Calculated properties

PBEsol on HSE06 geometries gives the Ta–Zr complex (Ta_{Hf}–Zr_{Hf}) in monoclinic hafnium dioxide (charge 0, spin 1/2, about C1 symmetry, nucleus: Hf with 7 O at 2.04 to 2.25 Å, 3.42 Å from the atom with the most spin) a net spin on the atom (in its Voronoi cell) of 0.013 electrons. r2SCAN on HSE06 geometries gives Be at the Si position (Be_{Si}) in 4H-carborundum (4H polytype, charge -1, spin 1/2, on the hexagonal site of Si, about Cs symmetry, nucleus: C with 4 Si at 1.88 to 1.90 Å, 2.95 Å from the atom with the most spin) a net spin on the atom (in its Voronoi cell) of 0.040 electrons.